[r2SCAN] scandium nickel chromium oxide (ScNiCr2O6) (R3) (remark: not the ground state): DOS within ~0.2 eV of EF = 0.508 states/eV per atom, spin polarization P close to the Fermi level = 100 %, highest spin magnetic moment among all atomic sites = 2.679 μB
[LDA] potassium lithium mercury arsenide (KLiHgAs) (R3m): DOS within ~0.2 eV of EF = 0.610 states/eV per atom, mean carrier speed at the Fermi energy = 3.039 10⁵ m/s
[PBEsol+D3] Ba-Zn-Ga-Cd compound BaZnGa2Cd (I-4m2): DOS within ~0.2 eV of EF = 0.412 states/eV per atom
[SCAN] In3Cu2Co2Sb3 (P3m1): DOS within ~0.2 eV of EF = 0.458 states/eV per atom
[LDA] Hf3TiTe8, sheet: DOS within ~0.2 eV of EF = 0.320 states/eV per atom
[PBEsol] SnZnSe2 (P4/mmm): DOS within ~0.2 eV of EF = 0.224 states/eV per atom, mean carrier speed at the Fermi energy = 8.371 10⁵ m/s
[r2SCAN] tin rhenium telluride (SnReTe4) (P2/m): DOS within ~0.2 eV of EF = 0.438 states/eV per atom
[LDA] Ca-In-Sn compound CaInSn (P6_3/mmc), under 1 GPa pressure: DOS within ~0.2 eV of EF = 0.350 states/eV per atom